DFT results

formula  theory  remark  hopping diffusion barrier in the easiest direction [eV]
a single Pt adatom on Ta(110) under 3% of biaxial tension  RPBE  not checked against measurements  0.630